First-principles data

GGA-PBEsol gives a neutral vacancy on the Sr sublattice (VSr) in tetragonal SrAu2O4 [I41/a, no. 88] (28-atom cell, from the pure elements) a defect formation energy of 9.1 eV.

HSEsol gives a (110) film of ZnS (about 10 Å thick, with Se for the outermost S) an ionization energy of 6.4 eV.

GGA-PBE gives a (010) slab of orthorhombic PtNiSi2 [Pmc21, no. 26] (11.5 Å film) a density of states N(E) averaged over approximately EF ± 0.2 eV of 0.484 states/eV per atom.

r²SCAN gives rhombohedral SnBiSbTe4 [R3m, no. 160] (remark: doubtful: it includes the strain energy of another functional's geometry) an E_f of -0.2 eV atom⁻¹.

r²SCAN predicts that W3Mo2 [C2/m] has a density of states N(E) averaged over approximately EF ± 0.2 eV of 0.454 states/eV per atom.

GGA-PBE predicts that Al substituting for Mn in MnSiO4 [Cmmm] (1 in 6) (remark: doubtful: the moment doesn't fit the electron count, so bands are partly filled on this k-mesh) has a total spin magnetic moment of the cell of 2.231 Bohr magnetons and a highest spin moment of any atom of 2.556 Bohr magnetons.

PET-OMat-S+D3(BJ) (machine-learned potential) predicts that a 2D form of trigonal MoSSe [P3m1, no. 156] (2 layers) has a cleavage energy of 0.5 J/m².

PBE+D3(BJ) predicts that trigonal HfSSe [P-3m1, no. 164] has a V/N of 23 Å^3/atom.

r²SCAN predicts that a (11-20) slab of rhombohedral Ga4AlP2As3 [R3m, no. 160] (3.9 Å film) (remark: doubtful: it includes the strain energy of another functional's geometry) has a surface energy per unit area of 0.6 J/m².

GGA-PBE gives a (010) slab of m-ZrO2 (10.5 Å film) a conduction band minimum below the vacuum level of 1.6 eV. Measurements on ZrO2 (phase not stated) find an electron affinity of 2.5 eV.

GGA-PBEsol predicts that a (100) slab of tetragonal Ga2Al3PAs4 [I-4m2, no. 119] (8.0 Å film) has a mean distance to the closest neighbouring atom of 2.410 Å, a slab thickness d between the centres of the outermost atoms of 6.684 Å and a smallest interatomic separation of 2.338 Å.

GGA-PBEsol predicts that a (11-20) slab of trigonal ordered Sn0.75Si0.25 [P3m1, no. 156] (4.4 Å film, hydrogen-capped) has an ionization energy of 5.3 eV.

SCAN predicts that Cd replacing Sb (CdSb) (5-fold site) in a sheet of Sb2S3 (25% Cd) (remark: doubtful) has a workfunction of 5.4 eV.

revPBE+D3(BJ) gives a neutral N vacancy (site 6 of 6) in GaIn5N6 [P3m1] (36-atom cell, from the pure elements) (remark: doubtful: it includes the strain energy of another functional's geometry) a defect formation energy of 2.1 eV.

GGA-PBEsol gives the (11-20) surface of TaSiC2 [P3m1] (8.0 Å film) a mean distance to the closest neighbouring atom of 1.907 Å, a slab thickness d between the centres of the outermost atoms of 6.642 Å and a smallest interatomic separation of 1.807 Å.

GGA-PBE predicts that the (100) surface of LaCuOSe [P4/nmm] (6.1 Å film) has a conduction band minimum below the vacuum level of 2.3 eV.

r²SCAN predicts that tetragonal TaVN [P4/nmm, no. 129] has a lattice parameter a of 3.052 Å and a unit cell dimension c of 7.461 Å.

GGA-PBEsol predicts that a (11-20) slab of rhombohedral FePt [R-3m, no. 166] (6.7 Å film) has a mean distance to the closest neighbouring atom of 2.560 Å, a slab thickness d between the centres of the outermost atoms of 5.260 Å and a smallest interatomic separation of 2.489 Å.

GGA-PBEsol predicts that a (100) slab of tetragonal Hf4CP4 [I4/mmm, no. 139] (9.1 Å film) has an ionization energy of 4.5 eV.

LDA predicts that a (010) slab of monoclinic SnGe4Se2Te3 [Cm, no. 8] (6.2 Å film) (remark: doubtful) has a calculated direct gap Eg,dir of 0.562 eV.

GGA-PBEsol predicts that a neutral vacancy on the O sublattice (VO) (site 1 of 4) in monoclinic ordered Sn0.75Ge0.25O2 [P2/m, no. 10] (24-atom cell) has an average outward relaxation of the first-neighbor shell around the defect of -0.039 Å and a maximum host-atom displacement Δr_max of 0.296 Å.

GGA-PBEsol predicts that a neutral vacancy on the Si sublattice (VSi) in tetragonal Sr5Si2Se [P4/mmm, no. 123] (32-atom cell) has a density of states N(E) averaged over approximately EF ± 0.4 eV of 0.564 states/eV per atom.

GGA-PBE gives a (001) slab of monoclinic Ta3Ge2Si4 [C2, no. 5] (13.3 Å film) a workfunction of 4.3 eV.

LDA predicts that a (110) slab of alpha-Sn [Fd-3m, no. 227] (11.8 Å film, hydrogen-capped) has an E_surf with the bulk solid and H2 molecules as reference states of 0.454 J/m².

PET-OMAD-S (machine-learned potential) gives rock-salt ScN a longitudinal wave speed cL in a polycrystal of 9.634 km s⁻¹, a transverse sound velocity vt of the polycrystalline aggregate of 6.075 km s⁻¹ and an elastic-constant Debye temperature TD of 891.4 K. In experiments on it, the Debye temperature is 721 K.

GGA-PBE gives a (10-10) slab of w-BN [P63mc, no. 186] (6.6 Å film) a mean distance to the closest neighbouring atom of 1.424 Å, a slab thickness d between the centres of the outermost atoms of 8.095 Å and a smallest interatomic separation of 1.424 Å.

GGA-PBE gives Sn replacing Al (SnAl) (11-fold site) in trigonal Pt2Al3 [P-3m1, no. 164] (under -0.8% of biaxial strain in the (0001) plane, 1 in 27) a density of states N(E) averaged over approximately EF ± 0.4 eV of 0.178 states/eV per atom.

GGA-PBEsol gives Ag replacing Ni (AgNi) in orthorhombic FeNiB2 [Amm2, no. 38] (1 in 6) a lattice parameter a of 3.003 Å, a length of lattice vector b of 2.913 Å, a unit cell dimension c of 7.367 Å, an avg. dopant–NN distance (7 neighbors) of 2.260 Å and a relative change in volume per atom of 3.813 %.

GGA-PBEsol predicts that a slab cut parallel to the (110) plane of ordered Cd0.5Zn0.5Te (about 9 Å thick, with S for the outermost Te) has a calculated direct gap Eg,dir of 1.057 eV.

SevenNet-0 (machine-learned potential) gives a neutral vacancy on the Y sublattice (VY) in cubic YHg [Pm-3m, no. 221] (32-atom cell, Y-rich) a defect formation energy of 1.4 eV.

PBE0@PBE predicts that triclinic Cs4H4SeS3O16 [P1, no. 1] has a calculated energy gap of 7.0 eV.

r²SCAN predicts that orthorhombic Th2CoN3 [Immm, no. 71] has a density of states N(E) averaged over approximately EF ± 0.2 eV of 0.359 states/eV per atom.